DFT results

1. Im-3m Ta(100) on I41/a CaMoO4(001): r2SCAN+rVV10 (remark: this method failed a lab check: work of separation) ideal work of separation (W_sep) 2.48 J m-2
2. Fm-3m Cu(100) on I4/mmm Nd2O2Te(103): r2SCAN+rVV10 (remark: this method failed a lab check: work of separation) ideal work of separation (W_sep) 1.29 J m-2
3. Pnma Ir2Si(010) on P63/mmc Ta4AlC3(0001): r2SCAN+rVV10 ideal work of separation (W_sep) 5.74 J m-2, minimum distance across the interface d_min 2.54 Å, contact potential difference (CPD) 0.304 eV
4. film of W(110) [Im3̄m] on CuCl(110) [F4̄3m]: r2SCAN+rVV10 (remark: this method failed a lab check: work of separation) ideal work of separation (W_sep) 2.10 J m-2
5. film of PbZrO₃(011) [Pbam] on SnO₂(101) [P4₂/mnm]: r2SCAN+rVV10 ideal work of separation (W_sep) 1.35 J m-2, minimum distance across the interface d_min 1.98 Å, dipole potential step across the interface -0.268 eV
6. BeO(101̄0) (wurtzite structure) with a Cr(110) overlayer: r2SCAN+rVV10 (remark: this method failed a lab check: a work of adhesion's change between two substrates) separation work 1.38 J m-2, interfacial work of adhesion (bounded above by 2γ of the metal) 1.38 J m-2, contact angle 124 °
7. film of BeTe(111)A [F4̄3m] on Al₂O₃(0001) [R3̄c], coincidence cell 2: r2SCAN+rVV10 ideal work of separation (W_sep) 1.11 J m-2, minimum distance across the interface d_min 1.62 Å, dipole potential step across the interface 1.25 eV
8. film of GeS(001) [Pnma] on HfGeO₄(001) [I4₁/a]: r2SCAN+rVV10 ideal work of separation (W_sep) 0.399 J m-2, minimum distance across the interface d_min 2.75 Å, dipole potential step across the interface -0.590 eV